Calculated properties

## amorphous 10:1:1 indium-gallium-zinc oxide, hydroxyl's O at interstitial H (charge +1)
r2SCAN with a full core hole results
remark: such values missed their lab check; a learned potential made the glass; some sites aren't minima in HSE06; some sites include a lasting rearrangement of the glass
centroid of the O K-edge absorption (over 528 to 548 eV, with 1 eV broadening, calibrated to ZnO's measured peak, mean over the 4 sites where it's bonded to 2 In and 1 Zn): 539.19 eV
centroid of the O K-edge absorption (over 528 to 548 eV, with 1 eV broadening, calibrated to ZnO's measured peak, mean over the 7 sites where it's bonded to 3 In): 539.22 eV
shift of the onset of the O K-edge absorption (relative to the same atom without the defect, mean over 15 sites): 2.06 eV
shift of the onset of the O K-edge absorption (relative to the same atom without the defect, lowest of 15 sites): 1.07 eV
shift of the onset of the O K-edge absorption (relative to the same atom without the defect, highest of 15 sites): 2.41 eV
scatter (1σ) of the shift of the onset of the O K-edge absorption (over 15 sites): 0.36 eV

## a-InGaZnO4 (cooling rate 270 K/ps), O atom (of those within 4 Å) whose 1s level changes most at an O vacancy (charge 0)
r2SCAN with a full core hole results
remark: such values missed their lab check; a learned potential made the glass; some sites aren't minima in HSE06; some sites include a lasting rearrangement of the glass
centroid of the O K-edge absorption (over 528 to 548 eV, with 1 eV broadening, calibrated to ZnO's measured peak, highest of 16 sites): 538.85 eV
scatter (1σ) of the centroid of the O K-edge absorption (over 16 sites): 0.20 eV
shift of the onset of the O K-edge absorption (relative to the same atom without the defect, mean over 16 sites): -0.39 eV
shift of the onset of the O K-edge absorption (relative to the same atom without the defect, lowest of 16 sites): -0.98 eV
shift of the onset of the O K-edge absorption (relative to the same atom without the defect, highest of 16 sites): 0.00 eV
scatter (1σ) of the shift of the onset of the O K-edge absorption (over 16 sites): 0.27 eV

## amorphous In-Zn-O with In:Zn = 1:3, O atom (of those within 4 Å) whose 1s level changes most at an O vacancy (charge +2)
r2SCAN with half a core hole results
remark: such values missed their lab check; a learned potential made the glass; some sites include a lasting rearrangement of the glass
centroid of the O K-edge absorption (over 528 to 548 eV, with 1 eV broadening, calibrated to ZnO's measured peak, mean over the 6 sites where it's bonded to 1 In and 3 Zn): 538.69 eV
centroid of the O K-edge absorption (over 528 to 548 eV, with 1 eV broadening, calibrated to ZnO's measured peak, mean over the 3 sites where it's bonded to 4 Zn): 538.67 eV
shift of the onset of the O K-edge absorption (relative to the same atom without the defect, mean over 16 sites): -0.27 eV
shift of the onset of the O K-edge absorption (relative to the same atom without the defect, lowest of 16 sites): -1.07 eV
shift of the onset of the O K-edge absorption (relative to the same atom without the defect, highest of 16 sites): 0.53 eV
scatter (1σ) of the shift of the onset of the O K-edge absorption (over 16 sites): 0.43 eV

## amorphous In-Zn-O with In:Zn = 1:1, hydroxyl's O at interstitial H (charge +1)
r2SCAN with half a core hole results
remark: such values missed their lab check; a learned potential made the glass; some sites aren't minima in HSE06; most sites include a lasting rearrangement of the glass
centroid of the O K-edge absorption (over 528 to 548 eV, with 1 eV broadening, calibrated to ZnO's measured peak, mean over the 5 sites where it's bonded to 2 In and 1 Zn): 539.90 eV
centroid of the O K-edge absorption (over 528 to 548 eV, with 1 eV broadening, calibrated to ZnO's measured peak, mean over the 4 sites where it's bonded to 3 In): 539.73 eV
centroid of the O K-edge absorption (over 528 to 548 eV, with 1 eV broadening, calibrated to ZnO's measured peak, mean over the 3 sites where it's bonded to 1 In and 2 Zn): 539.99 eV
centroid of the O K-edge absorption (over 528 to 548 eV, with 1 eV broadening, calibrated to ZnO's measured peak, mean over the 3 sites where it's bonded to 3 Zn): 540.03 eV
shift of the onset of the O K-edge absorption (relative to the same atom without the defect, mean over 15 sites): 1.96 eV
shift of the onset of the O K-edge absorption (relative to the same atom without the defect, lowest of 15 sites): 1.00 eV

## amorphous 1:3:2 indium-gallium-zinc oxide, random O atom, defectless
r2SCAN with half a core hole results
remark: such values missed their lab check; a learned potential made the glass
centroid of the O K-edge absorption (over 528 to 548 eV, with 1 eV broadening, calibrated to ZnO's measured peak, mean over the 8 sites where it's bonded to 2 Ga and 1 Zn): 539.13 eV
centroid of the O K-edge absorption (over 528 to 548 eV, with 1 eV broadening, calibrated to ZnO's measured peak, mean over the 6 sites where it's bonded to 3 Ga): 539.27 eV
centroid of the O K-edge absorption (over 528 to 548 eV, with 1 eV broadening, calibrated to ZnO's measured peak, mean over the 3 sites where it's bonded to 2 In and 1 Ga): 538.50 eV
centroid of the O K-edge absorption (over 528 to 548 eV, with 1 eV broadening, calibrated to ZnO's measured peak, mean over the 3 sites where it's bonded to 1 In, 1 Ga and 1 Zn): 539.07 eV